DFT-PBEsol gives Y<sub>4</sub>GaS<sub>3</sub> (R-3m, no. 166) a G of 47 GPa and a modulus of elasticity of 120 GPa.
DFT-PBEsol gives Mo<sub>3</sub>Re<sub>4</sub>Al (Im-3m, no. 229) a bulk elastic modulus of 311 GPa.